Computed values

Compound & Space group & Case & Theory & Remark & Bulk resistivity at room temperature [μΩ-cm] \\
\hline
Si2CGe & P3m1 & +1.6% biaxial strain in the (0001) plane & DFT-PBEsol & - & 74.6 \\
AuInPd$_2$ & Pmm2 & - & DFT-PBEsol & - & 6.0 \\
AgCuInY & F$\bar{4}$3m & - & DFT (r2SCAN) & - & 19.9 \\
ordered BaGa$_{0.5}$Al$_{3.5}$ & P$\bar{4}$m2 & - & DFT (r2SCAN) & - & 27.2 \\
Au$_2$GaLaTi & I$\bar{4}$m2 & - & DFT-PBEsol & - & 84.9 \\
C$_2$Si$_2$TaV$_3$ & P3m1 & in the TaV$_3$Ga$_2$C$_2$ lattice & DFT-PBEsol & - & 28.5 \\
Cu$_2$MgY & Fm$\bar{3}$m & - & DFT (r2SCAN) & doubtful: two programs disagree under PBEsol & 26.4 \\
Al$_4$PtRu$_3$ & Pmmm & in the Ru$_3$NiAl$_4$ lattice & DFT (r2SCAN) & - & 8.3 \\
NbTa$_2$W$_3$ & P4/mmm & - & DFT (r2SCAN) & - & 7.0 \\
CN$_2$Ta$_2$V$_4$ & C2 & - & DFT-PBEsol & - & 30.9 \\
AuCaSi$_3$ & I4mm & - & DFT (r2SCAN) & - & 26.2 \\
AlLa$_3$O & Pm$\bar{3}$m & - & DFT (r2SCAN) & - & 22.8 \\